ωB97M-V//ωB97X-D3(BJ) predicts that gaseous NiF(dmap) (name: (1-dimethylamino-2-propoxo)fluoronickel) has a Ni 3d character of the excess-electron orbital in the relaxed anion of 89 %, an O 2p character of the excess-electron orbital in the relaxed anion of 6 % and an RMS orbital radius of the additional electron in the relaxed negative ion of 1.0 Å.